r2SCAN+rVV10 gives the reaction Al* + 3 F* + Sn(acac)2(g) → Al vacancy + AlF2(acac)(g) + SnF(acac)(g) at a top Al atom (originally bonded to 5 F) on α-AlF3(01-12), five-coordinated site (1.92 nm² supercell) (remark: this method missed its lab check on which materials etch) an overall reaction energy per atom removed of 4.27 eV.
rev-vdW-DF2//r2SCAN+rVV10 gives the reaction Al* + 3 F* + HNMe2(g) → Al vacancy + AlF2(NMe2)(g) + HF(g) at a top Al atom (originally bonded to 3 O and 3 F) on fluorinated alpha-Al2O3(0001), 15.3 F/nm² (1.37 nm² supercell) (remark: r2SCAN+rVV10 missed its lab check on which materials etch) an overall reaction energy per atom removed of 4.85 eV.
rev-vdW-DF2//r2SCAN+rVV10 gives the reaction Hf* + 4 F* + 4 Hacac(g) → Hf vacancy + Hf(acac)4(g) + 4 HF(g) at a top Hf atom (originally bonded to 5 F and 1 O) on amorphous HfO2 with 6.7 F per nm² (1.19 nm² cell) (remark: r2SCAN+rVV10 missed its lab check on which materials etch; one patch of a glass that a learned potential made; the surface is metastable, as it has a lower form) an overall reaction energy per atom removed of 3.76 eV.
ωB97M-V//r2SCAN+rVV10 gives the reaction Zn* + 2 F* + SiCl4(g) → ZnFCl(g) + SiFCl3(g) at the added Zn atom (originally bonded to 5 F) on ZnF2(110) with a single extra ZnF2 formula unit (1.65 nm² supercell) (remark: r2SCAN+rVV10 missed its lab check on which materials etch) an overall reaction energy per atom removed of 1.19 eV.
r2SCAN+rVV10 predicts that the reaction Zn* + 2 F* + N2H4(g) → Zn vacancy + ZnF2(N2H4)(g) at a top Zn atom (originally bonded to 4 F and 1 O) on fluorinated ZnO(10-10) in the wurtzite structure, 11.9×10¹⁴ F/cm² (1.34 nm² supercell) (remark: not checked against measurements; the surface is metastable, as it has a lower form) has an overall reaction energy per atom removed of 1.65 eV.
HSE06-D3(BJ)//r2SCAN+rVV10 predicts that the etch reaction CdF2(s) + Hhfac(g) → CdF(hfac)(g) + HF(g) of bulk CdF2 [Fm-3m] (remark: only r2SCAN+rVV10 has a lab check's verdict) has an overall reaction energy per atom removed of 2.49 eV.
rev-vdW-DF2//r2SCAN+rVV10 predicts that the reaction La* + 3 F* + 3 SiCl4(g) → La vacancy + LaCl3(g) + 3 SiFCl3(g) at a top La atom (originally bonded to 9 F) on LaF3(0001) (1.33 nm² supercell) (remark: r2SCAN+rVV10 missed its lab check on which materials etch) has an overall reaction energy per atom removed of 4.23 eV.
r2SCAN+rVV10 predicts that the reaction Hf* + 4 F* + 2 HI(g) → Hf vacancy + HfF2I2(g) + 2 HF(g) at a top Hf atom (originally bonded to 6 F) on amorphous-state HfF4 (1.39 nm² supercell) (remark: this method missed its lab check on which materials etch; one site of one small amorphous model) has an overall reaction energy per atom removed of 3.64 eV.
rev-vdW-DF2//r2SCAN+rVV10 predicts that the reaction In* + 3 HCl(g) + N2H4(g) → In vacancy holding 3 H + InCl3(N2H4)(g) at a top In atom (originally bonded to 5 O) on clean In2O3(111) slab with the bixbyite structure (1.78 nm² supercell) (remark: not checked against measurements; the last uptake includes an O atom's return to its site) has an overall reaction energy per atom removed of -2.50 eV.
rev-vdW-DF2//r2SCAN+rVV10 gives the reaction Zr* + 4 F* + 2 SiBr4(g) → Zr vacancy + ZrF2Br2(g) + 2 SiFBr3(g) at a top Zr atom (originally bonded to 6 F) on β-ZrF4(-111) (1.80 nm² cell) (remark: r2SCAN+rVV10 missed its lab check on which materials etch) an overall reaction energy per atom removed of 1.52 eV.
ωB97M-V//r2SCAN+rVV10 gives the etch reaction NiCl2(s) + THF(g) → NiCl2(THF)(g) of solid NiCl2 [R-3m] (remark: only r2SCAN+rVV10 has a lab check's verdict) an overall reaction energy per atom removed of 1.52 eV.
RPBE//r2SCAN+rVV10 predicts that the reaction In* + 3 F* + 3 HNMe2(g) → In vacancy + In(NMe2)3(g) + 3 HF(g) at a top In atom (originally bonded to 6 F) on InF3(01-12) (1.17 nm² cell) (remark: r2SCAN+rVV10 missed its lab check on which materials etch) has an overall reaction energy per atom removed of 5.46 eV.
HSE06-D3(BJ)//r2SCAN+rVV10 gives the reaction Zr* + 4 F* + 2 Sn(acac)2(g) → ZrF2(acac)2(g) + 2 SnF(acac)(g) at the added Zr atom (originally bonded to 6 F) on β-ZrF4(100) with one added ZrF4 unit (1.54 nm² cell) (remark: r2SCAN+rVV10 missed its lab check on which materials etch) an overall reaction energy per atom removed of 0.75 eV.
rev-vdW-DF2//r2SCAN+rVV10 predicts that the etch reaction SnF4(s) + HNMe2(g) → SnF3(NMe2)(g) + HF(g) of solid SnF4 [I4/mmm] (remark: only r2SCAN+rVV10 has a lab check's verdict) has an overall reaction energy per atom removed of 1.72 eV.
HSE06-D3(BJ)//r2SCAN+rVV10 predicts that the etch reaction CaO(s) + 2 Hacac(g) → Ca(acac)2(g) + H2O(g) of solid CaO [Fm-3m] (remark: only r2SCAN+rVV10 has a lab check's verdict) has an overall reaction energy per atom removed of 0.40 eV.
HSE06-D3(BJ)//r2SCAN+rVV10 predicts that the reaction Y* + 3 F* + HI(g) → Y vacancy + YF2I(g) + HF(g) at a top Y atom (originally bonded to 8 F) on YF3(010) (1.66 nm² supercell) (remark: r2SCAN+rVV10 missed its lab check on which materials etch) has an overall reaction energy per atom removed of 5.89 eV.
RPBE//r2SCAN+rVV10 predicts that the reaction Hf* + 4 Hacac(g) → Hf vacancy holding 4 H + Hf(acac)4(g) at a top Hf atom (originally bonded to 6 O) on bare m-HfO2(-111) surface (1.31 nm² supercell) (remark: r2SCAN+rVV10 missed its lab check on which materials etch) has an overall reaction energy per atom removed of -0.85 eV.
RPBE//r2SCAN+rVV10 predicts that the reaction Co* + 2 Cl* + 2 pyridine(g) → CoCl2(py)2(g) (py = pyridine) at the added Co atom (originally bonded to 4 Cl) on CoCl2(10-14) with a single extra CoCl2 formula unit (1.49 nm² supercell) (remark: not checked against measurements; its electronic state is in doubt) has an overall reaction energy per atom removed of -1.39 eV.
ωB97M-V//r2SCAN+rVV10 gives the reaction Sc* + 3 F* + 3 Al(CH3)3(g) → Sc vacancy + Sc(CH3)3(g) + 3 AlF(CH3)2(g) at a top Sc atom (originally bonded to 6 F) on ScF3(100) (6-fold coordinated site) (1.62 nm² supercell) (remark: r2SCAN+rVV10 missed its lab check on which materials etch; includes a rearrangement of the surface; the vacancy's form may be peculiar to r2SCAN+rVV10) an overall reaction energy per atom removed of 6.17 eV.
r2SCAN+rVV10 predicts that the etch reaction MgCl2(s) + CH4(g) → MgCl(CH3)(g) + HCl(g) of solid MgCl2 [R-3m] has an overall reaction energy per atom removed of 4.96 eV.
RPBE//r2SCAN+rVV10 predicts that the reaction Cu* + I* + HNMe2(g) → Cu vacancy + Cu(NMe2)(g) + HI(g) at a top Cu atom (originally bonded to 3 I) on CuI(110) (1.52 nm² supercell) (remark: r2SCAN+rVV10 missed its lab check on which materials etch; includes a rearrangement of the surface; the vacancy's form may be peculiar to r2SCAN+rVV10) has an overall reaction energy per atom removed of 3.58 eV.
RPBE//r2SCAN+rVV10 predicts that the etch reaction LiF(s) + C2H6(g) → Li(C2H5)(g) + HF(g) of solid LiF [Fm-3m] (remark: only r2SCAN+rVV10 has a lab check's verdict) has an overall reaction energy per atom removed of 5.08 eV.
HSE06-D3(BJ)//r2SCAN+rVV10 gives the etch reaction GaF3(s) + 3 Hhfac(g) → Ga(hfac)3(g) + 3 HF(g) of bulk GaF3 [R-3c] (remark: only r2SCAN+rVV10 has a lab check's verdict) an overall reaction energy per atom removed of 1.11 eV.
RPBE//r2SCAN+rVV10 gives the reaction Sr* + 2 F* + Si(CH3)3(OCH3)(g) → Sr vacancy + SrF(OCH3)(g) + SiF(CH3)3(g) at a top Sr atom (originally bonded to 7 F) on SrF2(111) (1.29 nm² supercell) (remark: r2SCAN+rVV10 missed its lab check on which materials etch) an overall reaction energy per atom removed of 5.17 eV.
RPBE//r2SCAN+rVV10 gives the etch reaction 1/2 Ga2O3(s) + 3 CH3OH(g) → Ga(OCH3)3(g) + 1.5 H2O(g) of solid Ga2O3 [C2/m] (remark: only r2SCAN+rVV10 has a lab check's verdict) an overall reaction energy per atom removed of 1.03 eV.
RPBE//r2SCAN+rVV10 gives the etch reaction CuCl2(s) + 2 CH3CN(g) → CuCl2(CH3CN)2(g) of bulk CuCl2 [C2/m] (remark: only r2SCAN+rVV10 has a lab check's verdict) an overall reaction energy per atom removed of -0.07 eV.
rev-vdW-DF2//r2SCAN+rVV10 predicts that the reaction Ti* + 4 F* + 4 Hacac(g) → Ti vacancy + Ti(acac)4(g) + 4 HF(g) at a top Ti atom (originally bonded to 4 O and 2 F) on fluorinated anatase TiO2(101) (10.3 F nm⁻²) (1.16 nm² supercell) (remark: r2SCAN+rVV10 missed its lab check on which materials etch) has an overall reaction energy per atom removed of 4.58 eV.